Ti2AlN MAX phase(10-10), 7.7 Å thick
functional: PBEsol
density of electronic states g(E) within roughly 0.2 eV on either side of the Fermi level: 0.774 states/eV per atom

Hf1 Nb1 Si6 Ti1 in Cm, neutral silicon vacancy (V_{Si}) (next to 1 Nb, 5 Si and 4 Ti), 36 atoms per supercell
functional: LDA
density of electronic states g(E) within roughly 0.4 eV on either side of the Fermi level: 0.606 states/eV per atom

Ga2 Ni1 Rh4 Y1 in P4/mmm
functional: r²SCAN+rVV10
density of electronic states g(E) within roughly 0.4 eV on either side of the Fermi level: 0.454 states/eV per atom
spin polarization near the Fermi level: -42.92 %
maximum local spin moment: 1.011 μ_B

IrSF, sheet
functional: r2SCAN
unit cell dimension a: 3.351 angstrom
vertical height h between the lowest and highest atoms: 2.308 angstrom

post-perovskite magnesium metagermanate in Cmcm, nickel incorporated on the magnesium sublattice (Ni_{Mg}), substitution level 1/6
functional: PBEsol+DMFT
maximum PM-phase persistent d-shell moment: 1.872 μ_B
maximum instantaneous local moment of a d shell: 1.907 μ_B

SnGe2SiS8 in P-4
functional: PBEsol
conduction-band effective mass: 0.58 m0

Bi2 Cs2 Pd1(010) in Cmcm, 22.7 Å thick
functional: PBEsol
calculated electronic band gap: 0.4 eV

Ag3 Al4 Sr2 Zn1 in C222, cadmium incorporated on the silver sublattice (Cd_{Ag}) (4-fold site), substitution level 1/9
functional: r2SCAN
density of electronic states g(E) within roughly 0.4 eV on either side of the Fermi level: 0.427 states/eV per atom

N5 Ta1 Ti2 W2 in P3m1, carbon incorporated on the nitrogen sublattice (C_{N}) (next to 3 Ta and 3 Ti), substitution level 1/20
functional: r²SCAN+SOC
density of electronic states g(E) within roughly 0.4 eV on either side of the Fermi level: 0.411 states/eV per atom

HfTaNbWC4 in Cm
functional: PBEsol
volume: 11 Å³ per atom

Nb1 O4 Ti1 in Pmma, neutral oxygen vacancy (V_{O}) (next to 3 Ti), 24-atom supercell, referenced to the pure elements
functional: optB88-vdW
remark: doubtful: it includes the strain energy of another functional's geometry
formation enthalpy: 5.7 eV

Ce1 Cu2 La3 O8 in Amm2
functional: MACE-MPA-0 (machine-learned potential)
compression modulus: 137 GPa

Cd1 Mg2 Se4 Zn1 in I-42m, arsenic incorporated on the selenium sublattice (As_{Se}), substitution level 1/16
functional: r2SCAN
remark: doubtful
ΔE_sub: 2.7 eV

anatase-type zirconia(110), 4.2 Å thick
functional: HSE06@PBE
calculated electronic band gap: 4.7 eV
lab value: bulk ZrO2 (phase not stated): band gap 5.8 eV

In4S2Se3Te in Pm, sheet, 1 layer
functional: r²SCAN+D3(BJ)
formation energy per atom: -0.6 eV atom⁻¹

Ag2 F8 Rh1(001) in C2/m, 8.7 Å thick
functional: PBEsol
magnetization M: 0.2 μ_B/atom